Computed values

formula	symmetry	system	functional	remark	result
OSG (SiCOH) with one methyl group per Si atom (modeled as Si22C22O33H66)	-	reaction Si-O + CH3OH → Si-OCH3 + H-O of one molecule with one Si-O bond, a single 1.64 Å bond, picked for its low TS energy, between the attacked Si (bound to 3 O, 1 C) and the leaving O (bound to 2 Si, bond angle 127°)	PBE0-D3(BJ) on r²SCAN+rVV10 geometries	the glass is a bond-switching model	calculated electronic gap of the cell at k = 0 before the gas molecule enters 7.60 eV; calculated Eg(Γ) of the cell in the reactant complex 7.45 eV; calculated supercell bandgap at the Γ point in the transition state 7.37 eV; calculated cell bandgap at the Γ point after the reaction 7.60 eV
MoCl4 adsorbed on Mo(321) precovered with 5.4 Al per nm²	-	1.11 nm² cell	rev-vdW-DF2	this method missed its lab check on clean surfaces; it may split as it lands	adsorption energy E_ads (negative = bound) -4.63 eV
Al2SbAs	#115	Ru-for-Al substitution (Ru_Al), ordered phase of the alloy	r²SCAN+rVV10	-	r_min(Ru–As), charge state q = +1 2.41 Å; displacement of Ru from the lattice site in charge state +1 0.10 Å; r_min(Ru–As), charge state q = 0 2.42 Å; displacement of Ru from the lattice site in charge state 0 0.20 Å
Ge(111), with one H on each top Ge atom	-	ordered monolayer of the alkene C8H8 (Ge-H* + R-CH=CH2 → Ge-CH2CH2R*, R = phenyl), 4.81 molecules per nm², 2 per cell	optB88-vdW on rev-vdW-DF2 geometries	this kind of calculation missed its lab check; such changes were mostly too negative	work function shift ΔΦ on coating (vacuum-level step, excluding band bending) -0.67 eV
gaseous Cu(acac)(PF3)	-	name: (acetylacetonato)(trifluorophosphine)copper	G0W0@ωB97X-D3(BJ)//ωB97X-D3(BJ)	not checked against measurements	electron binding energy of occupied level 1, numbered downward from the highest with degenerate levels taken together 8.5 eV; electron binding energy of occupied level 2, numbered downward from the highest with degenerate levels taken together 8.6 eV; electron binding energy of occupied level 3, numbered downward from the highest with degenerate levels taken together 9.6 eV; electron binding energy of occupied level 4, numbered downward from the highest with degenerate levels taken together 10.1 eV; electron binding energy of occupied level 5, numbered downward from the highest with degenerate levels taken together 10.2 eV; electron binding energy of occupied level 6, numbered downward from the highest with degenerate levels taken together 10.5 eV
substitutional Ta at the Si site 0.4 Å below the Sc-terminated ScSi(010) surface	-	lattice constants c < a < b	r²SCAN+rVV10 on rescaled rev-vdW-DF2 geometries	the same calculation in rev-vdW-DF2 missed its lab check on pure metals	substitutional energy of Ta at the Si site (μ_Ta and μ_Si from the pure solids) 3.91 eV
unsupported (112) nanosheet comprising 8 cationic layers of t-HfO2 (P42/nmc)	-	Miller indices referred to a 3.6 × 3.6 × 5.2 Å cell, 2 H2O adsorbed per 36 Å² surface cell on each side	one-shot HSE06 on r²SCAN+rVV10 orbitals and geometries	not checked against measurements; it may have no barrier to the lower form; sensitive to the arrangement of H; only metastable; the k-mesh can miss a band edge	Eea relative to the bulk conduction-band edge (mean of both sides) 1.31 eV
transition state of the gas-phase ligand exchange Ti(CH3)2Cp2 + BH3 → TiH(CH3)Cp2 + BH2CH3	-	singlet PES	ωB97X-D3(BJ)	-	imaginary frequency ν‡ (absolute value) 96 cm-1; H–B bond length (additional bond between the reactants) 1.54 Å; MBO of the extra H–B bond between the two reactants 0.18; sum of Hirshfeld atomic charges Σq over the fragment from reactant 1 0.20 e
HfZrO4	#7	Ga–W complex (Ga_Hf–W_Hf), defect with net charge +1 in the polar orthorhombic polymorph, (001) planes occupied alternately by hafnium and zirconium	r²SCAN	-	atoms-in-molecules (AIM) charge of one zirconium atom 5.0 Å from the defect's center 2.69 e
the aqueous cleavage of the Ge-Ge bond of GeH(GeH3)(OH)-GeH3 (a cluster model of germanium) by water (helped by H3PO4)	-	3 further explicit waters, etchant at 1 mol/L, direct path with no adduct	PBE0-D3(BJ)/SMD//B3LYP-D4	this method missed its lab check	ΔGRC relative to isolated reactants (T = 25 °C) 18.5 kJ/mol; ΔG(TS1) vs. separated reactants (Ge-O forms, Ge-Ge breaks, H transfer, 25 °C) 145.8 kJ/mol; relative Gibbs energy ΔG of the intermediate (bond cleaved, incoming group bound to the central atom, 25 °C, separated reactants as zero) 136.2 kJ/mol; relative free energy of the product complex (PC) at 25 °C, with the sum of the isolated reactants set to zero 23.1 kJ/mol
silicon (100) surface in the 2×1 reconstruction with one hydrogen atom bonded to each dimer atom	-	O atom (in C5H7CuO2; bonded to C and Cu; one of 2 alike) of the adsorbed product of the step Si-H* + Cu(acac)2 → Si-Cu(acac)* + Hacac, at a coverage of 0.85/nm²	r²SCAN+rVV10	the product may have lower forms	O-C bond distance 1.27 Å; O-Cu bond distance 1.93 Å; height relative to the topmost heavy atom of the surface before adsorption 2.0 Å
gas-phase oxidative addition IrCp(CO) + GeH4 → IrH(GeH3)Cp(CO)	-	-	collision theory for hard spheres 5 Å across	not checked against measurements; no saddle was found, and the real rate may be far lower; needs a change of spin, so may be far slower; another path, which needs no crossing of spins, may set the rate; may be far slower at low pressure	common logarithm of an upper bound on the second-order rate constant in cm³/molecule/s (100 °C, singlet reaction path, infinite-pressure limit) -9.5; common logarithm of an upper bound on the second-order rate constant in cm³/molecule/s (200 °C, singlet reaction path, infinite-pressure limit) -9.5; common logarithm of an upper bound on the second-order rate constant in cm³/molecule/s (300 °C, singlet reaction path, infinite-pressure limit) -9.5; common logarithm of an upper bound on the second-order rate constant in cm³/molecule/s (400 °C, singlet reaction path, infinite-pressure limit) -9.4
hydroxylated α-Al2O3(0001), with 15.3 bridging OH per nm², then modified (added HCl: 0.7 per nm²)	-	recoil ejection of Cl from the surface, kick along the outward normal to the Cl atom, which has no covalent bonds to the surface and is outermost, 1.37 nm² cell at 0 K	r²SCAN molecular dynamics	not checked against measurements; it's an ion on the surface but leaves neutral, so this includes moving an electron	Eth for recoil ejection 5.81 eV; threshold recoil energy normalized to the frozen-atom removal energy 1.05
amorphous Al2O3 with an amorphous ZrO2 overlayer	-	interstitial H (charge -1; 2.0 Å into the amorphous ZrO2 from the interface; nearest its centre are H at 0.0 Å, Zr at 2.0 Å and Zr at 2.0 Å) in a stack	PBEsol on HSE06 geometries	atoms' shifts narrowly missed their lab check; one small model of the interface	change in initial-state Al 2p binding energy caused by the defect at one atom 2.5 Å from its centre -0.06 eV; change in initial-state O 1s binding energy caused by the defect at one atom 2.6 Å from its centre -0.06 eV; change in initial-state O 1s binding energy caused by the defect at one atom 2.7 Å from its centre -0.08 eV; change in initial-state O 1s binding energy caused by the defect at one atom 3.3 Å from its centre -0.04 eV; defect-induced O 1s XPS binding energy shift in the initial-state approximation, averaged over 2 atoms located 3.4 Å from the center of the defect -0.04 eV; change in initial-state O 1s binding energy caused by the defect at one atom 3.5 Å from its centre 0.04 eV
Si–H oxidation reaction between SiH(OH)2-H and CH3C(O)OOH in water	-	3 extra explicit H2O, [etchant] = 1 M, multistep oxidation, not the lowest path found	r²SCAN-D4/SMD//B3LYP-D4	this method missed its lab check	Gibbs energy of activation at 25 °C taken as the largest increase from the reactants or any preceding minimum 54.9 kJ/mol
substitutional Cu at a site 2.3 Å below the Ru(10-11) surface	-	-	rev-vdW-DF2	-	height of the copper atom over the uppermost atoms of the pristine surface -2.35 Å; off-centre displacement of the copper atom 0.07 Å; nearest-neighbor Cu–Ru distance 2.60 Å; net charge on copper (Bader partitioning) 0.10 e; greatest distance moved by a host atom 0.04 Å
anatase TiO2	I41/amd	Zn on Ti's site, charge -1, spin 1/2, about C2v symmetry, nucleus: O with 3 Ti at 1.92 to 1.99 Å, 2.7 Å from the atom with the most spin, mean of 4 alike	HSE06	this charge is never the stable one	isotropic part of the ¹⁷O hyperfine tensor -9.18 MHz; anisotropic part b of the ¹⁷O hyperfine interaction (A∥ = a_iso + 2b) -6.27 MHz; ¹⁷O quadrupole coupling constant -1.20 MHz; EFG asymmetry parameter η 0.72; net spin within the atom's Voronoi cell 0.035 electrons; site-projected net spin of s character (PAW sphere) 0.001 electrons
Sn–O bond cleavage in Sn(OH)3-OSn(OH)3 (a cluster model of SnO2) by HF2⁻ in aqueous solution	-	no added explicit waters, c(etchant) = 1 mol dm⁻³, path starting with coordination of the new group to the metal	PBE0-D3(BJ)/SMD//B3LYP-D4	this method missed its lab check; includes the metal's uptake of water; the metal may hold too few waters; with so few waters the separated reactants lie too high, so the etchant seems too reactive; forms with a further bridge, which can be much lower, were left out	Gibbs free energy of the third intermediate (bond intact, new non-water ligand on the metal) relative to the separated reactants at 25 °C -79.1 kJ/mol; ΔG‡ of TS4 (Sn–O bond scission) measured from the separated reactants at 25 °C -42.2 kJ/mol
wurtzite ZnO	-	C-for-O substitution (C_O), total magnetization (μB): 2 for q = 0, 1 for q = -1	HSE06	-	ΔQ (0/-1) 2.82 amu^½ Å; largest atomic displacement between the 0 and -1 charge states 0.14 Å
elementary step CH2CHCH2* → CH2CHCH* + H* at the N/Ti-terminated (100) surface of TiN	-	-	optB88-vdW//rev-vdW-DF2	the same calculation in rev-vdW-DF2 missed its lab check	forward activation barrier from the adsorbed reactant 2.00 eV
HfO2 film on the Si(001) substrate	-	O atom (bonded to 2 Hf at 1.96 to 1.99 Å with an angle of 128°; 4.0 Å from the defect's centre; 2.4 Å into the amorphous HfO2 from the interface) at an O vacancy (charge 0; 3.2 Å into the amorphous HfO2 from the interface) in a stack	r²SCAN ΔSCF on HSE06 geometries	atoms' shifts narrowly missed their lab check; one small model of the interface	O 1s binding energy shift with respect to the same atom without the defect 0.02 eV
bimolecular gas-phase exchange MoBr4 + AlI3 → MoBr3I + AlBrI2	-	-	PBE0-D3(BJ)//ωB97X-D3(BJ)	not checked against measurements	heat of reaction ΔH at 298 K -9.1 kJ/mol
GeCl4 + (CH3)3CNH2 → GeCl3NHC(CH3)3 + HCl protolysis transition state in the gas phase	-	singlet PES	ωB97X-D3(BJ)	-	imaginary frequency ν‡ (absolute value) 115 cm-1; sum of Hirshfeld atomic charges Σq over the fragment from reactant 1 -0.31 e
alpha-quartz SiO2	#154	C–Mg complex (C_Si–Mg_Si), lowest-energy configuration for each charge state	HSE06	depends on the cell's size; not checked against measurements	relaxation volume ΔV_rel of the 0 charge state -1.9 Å³; rate of change of formation energy with (001) in-plane biaxial tensile strain at charge 0 -116 meV/%; rate of change of the formation energy with uniaxial-stress tensile strain along [100], q = 0, lowest value over orientations -66 meV/%; strain sensitivity of the defect formation energy under [100] uniaxial tensile stress, signed maximum over orientations (q = 0) -34 meV/%
monoclinic ZrO2	#14	Sc–H complex (Sc_Zr–H_i), charge +1, spin 1/2, about C1 symmetry, nucleus: O with 3 Zr at 2.06 to 2.17 Å, 2.8 Å from the atom with the most spin	HSE06	a lower, rearranged state exists	net p-electron spin within the atom's projector augmented-wave sphere 0.023 electrons
a bilayer of PtSSe (S-Pt-Se from the bottom) on PtS2 midway between AbC AcB and AbC BaC stacking	-	sites lettered from the bottom, anions in capitals, strained to a common lattice	rev-vdW-DF2	not checked against measurements; sensitive to the choice of valence shells	energy measured from that of the AbC AcB stacking sequence 28.46 meV per unit cell; d_int (distance between the layers' facing atomic planes) 2.887 Å
the aqueous cleavage of the Si-O bond of Si(OH)2F-OH by water	-	3 further explicit waters, in pure water, an alternative to the lowest path found, associative path	DLPNO-CCSD(T)/CBS//B3LYP-D4 plus ωB97M-V/SMD solvation	this method missed its lab check; a structure keeps a stray imaginary mode	Gibbs energy of activation at 25 °C taken as the largest increase from the reactants or any preceding minimum 72.0 kJ/mol
H_i in the interfacial region of GeO2 on Ge(110)	-	Δz = 2.4 Å into Ge from interface 2, 2 Ge bonded in the +1 state, 1 Ge in the -1 state	HISS	one site in one model; the same calculation in HSE06 missed its lab check	Et − Ev (+1/-1), Ge 0.63 eV
gas-phase abstraction Ir(cod)Cp + OH → Ir(cyclo[CH2CH2CHCHCH2CHCHCH])Cp + H2O	-	cod: 1,5-cyclooctadiene	ωB97M-V//ωB97X-D3(BJ)	this method missed its lab check on transition metals' reaction enthalpies	heat of reaction ΔH at 298 K -105.2 kJ/mol; ΔrG(100 °C, 1 bar) -111.7 kJ/mol; ΔrG(200 °C, 1 bar) -113.6 kJ/mol; ΔrG(300 °C, 1 bar) -115.6 kJ/mol; ΔrG(400 °C, 1 bar) -117.7 kJ/mol
the reaction Al(C2H5)3* → Al(C2H5)2* + C2H5* on Al-terminated RuAl(100) precovered with 1.9 PF3 per nm²	-	1.07 nm² cell	harmonic transition-state theory on r²SCAN+rVV10//rev-vdW-DF2	the same calculation in rev-vdW-DF2 missed its lab check on clean surfaces' barriers; no saddle, and the path may rise further; may be too fast, as any rise to the separated fragments isn't counted	log10 of the reactive sticking probability at 300 °C, assuming no blocking by the layer 0.0
the reaction Si2Cl6* → SiCl2SiCl3* + Cl* on Si-terminated ZrSi2(021) (axes c < a < b)	-	-	harmonic transition-state theory on RPBE//rev-vdW-DF2	an adsorbed state has a lower form, perhaps behind a barrier; DFT didn't follow the whole path; the reactant is unbound in this method, so this means little	log10 of the rate constant of the forward reaction in s⁻¹ at 200 °C 4.3; log10 of the rate constant of the forward reaction in s⁻¹ at 300 °C 5.6; log10 of the rate constant of the forward reaction in s⁻¹ at 400 °C 6.6
gaseous CoCl2(AsH3)	-	name: (arsine)dichlorocobalt	binary-encounter-Bethe (BEB) theory on G0W0 levels//ωB97X-D3(BJ)	not checked against measurements	maximum total electron ionization cross section σ_max 14.7 Å²; electron impact energy at maximum σ_ion 76 eV